LAK on r²SCAN geometries run on AlAs (F-43m) at 6.25% Ge occupancy of the As site (1.4×10²¹ Ge atoms per cm³), periodic array of neutral dopants, at the undoped r2SCAN lattice, no spin-orbit coupling (remark: the same calculation in HSE06 missed its lab check; the mass is rough, as the band is strongly mixed) finished: optical effective mass of the holes = 0.574 m_e, unscreened plasma energy = 1.81 eV